Simulation summary

| Compound | Symmetry | Case | Theory | Remark | Result |
|---|---|---|---|---|---|
| cotunnite-type SnCl2 | - | - | HSE06 hybrid DFT | - | high-frequency relative permittivity 4.55; n 2.13; optical anisotropy Δn 0.192; optical reflectivity at photon energies below Eg 0.131; electronic polarizability volume 10.2 Å³ per formula unit |
| Co2GeS4 | Fd-3m | at 300 K | r2SCAN meta-GGA | metallic, and in good metals electrons carry most of the heat; the lattice part leaves out scattering by electrons, so may be too high | κ_lat 4.8 W/mK; isotopically pure lattice thermal conductivity 4.8 W/mK; κph with boundary scattering for 100 nm grains 3.7 W/mK; lattice contribution to the thermal diffusivity 2.1 mm²/s; constant-volume heat capacity 2.28 MJ/(m³ K); heat-capacity-weighted anharmonic linewidth (% of frequency) 1.7 |
| Gd2Si2O7 | No. 14 | 300 K | r2SCAN meta-GGA | - | κL,a 2.6 W/mK; LTC along the b-axis 3.0 W/mK; LTC along the c-axis 2.8 W/mK |
| γ-GeSe | - | - | r2SCAN+rVV10 | - | average phonon frequency 138 cm^-1; Debye temperature ΘD based on the mean phonon frequency ⟨ω⟩ 266 K; width of the largest phonon bandgap 13 cm^-1; phonon zero-point energy EZP 25.8 meV per atom; specific heat at constant volume at 298 K 0.315 J/(g K) |
| W2Se3S | No. 187 | positive charge carriers (holes) | HSE06+SOC | - | thermoelectric power at room temperature and a carrier density of 1e+18 cm⁻³ 505 μV/K; thermoelectric power at room temperature and a carrier density of 1e+19 cm⁻³ 308 μV/K; thermoelectric power at room temperature and a carrier density of 1e+20 cm⁻³ 128 μV/K; thermoelectric power at room temperature and a carrier density of 1e+21 cm⁻³ 26 μV/K |
| GaCrWO6 | No. 102 | 600 K | r2SCAN+U | - | κ_lat 5.4 W/mK; isotopically pure lattice thermal conductivity 5.4 W/mK; κph with boundary scattering for 100 nm grains 4.0 W/mK; lattice contribution to the thermal diffusivity 1.5 mm²/s; constant-volume heat capacity 3.64 MJ/(m³ K); heat-capacity-weighted anharmonic linewidth (% of frequency) 3.9 |
| cupromolybdite (Cu3Mo2O9) | - | - | r2SCAN meta-GGA | - | vibrational free energy F_vib at T = 50 K 67 meV per atom; vibrational free energy F_vib at T = 100 K 65 meV per atom; vibrational free energy F_vib at T = 200 K 53 meV per atom; vibrational free energy F_vib at T = 298 K 33 meV per atom; vibrational free energy F_vib at T = 600 K -62 meV per atom; vibrational free energy F_vib at T = 1000 K -244 meV per atom |
| NdAuGe | No. 186 | CB electrons | r2SCAN+SOC | The undoped crystal's own electrons and holes change the coefficient by 10 μV/K or more up to 10²¹ per cm³ at 300 K, up to 10²¹ at 600 K and up to 10²¹ at 900 K, and the second set's often at heavier doping and lower temperature too. Those values hang on the overlap, and on giving electrons and holes the same relaxation time. r2SCAN can close a real gap | thermoelectric power at 900 K and a carrier density of 1e+18 cm⁻³ -14 μV/K; thermoelectric power at 900 K and a carrier density of 1e+19 cm⁻³ -14 μV/K; thermoelectric power at 900 K and a carrier density of 1e+20 cm⁻³ -15 μV/K; thermoelectric power at 900 K and a carrier density of 1e+21 cm⁻³ -28 μV/K |
| alpha-cristobalite GeO2 | No. 92 | 600 K | r2SCAN meta-GGA | - | frequency at which the normalised accumulated lattice thermal conductivity for 100 nm crystallites reaches 50% 73 cm^-1; frequency at which the normalised accumulated lattice thermal conductivity for 100 nm crystallites reaches 90% 213 cm^-1 |
| CrVO4-type TiPO4 | No. 63 | - | r2SCAN+U | - | u_rms(Ti) along a at 298 K 0.067 angstrom; rms vibrational amplitude of Ti in the b direction at 298 K 0.067 angstrom; u_rms,∥c(Ti, 298 K) 0.066 angstrom; u_rms(P) along a at 298 K 0.057 angstrom; rms vibrational amplitude of P in the b direction at 298 K 0.060 angstrom; u_rms,∥c(P, 298 K) 0.068 angstrom |
| BaAl2Te4 | No. 125 | CB electrons | r2SCAN+SOC | - | maximum power factor per unit relaxation time (PF/τ) at room temperature 3.0 ×10¹⁰ W/(m K² s); maximum power factor per unit relaxation time (PF/τ) at 600 K 9.5 ×10¹⁰ W/(m K² s); maximum power factor per unit relaxation time (PF/τ) at 900 K 17 ×10¹⁰ W/(m K² s) |
| BaSrMgP2 | No. 36 | - | HSE06 hybrid DFT | - | high-frequency relative permittivity 7.15; n 2.67; optical anisotropy Δn 0.069; optical reflectivity at photon energies below Eg 0.208; electronic polarizability volume 22.7 Å³ per formula unit |